{"compound": "ZrRhP", "space_group": "F-43m", "method": "PET-OMat-S+D3(BJ) (machine-learned potential)", "ΔE_f [eV/atom]": -1.05}
{"compound": "Hf3ZrCN3", "space_group": "Pm-3m", "method": "GGA-PBEsol", "mean atomic volume [Å^3/atom]": 11.7}
{"compound": "HfNb3CN2", "space_group": "Imm2", "method": "r²SCAN", "electron-phonon coupling strength λ": 0.752, "electronic mean free path at T = 300 K [nm]": 3.342}
{"compound": "ordered NaCaAs0.5P0.5", "space_group": "P-4m2", "method": "HSE", "calculated VBM–CBM gap [eV]": 2.35}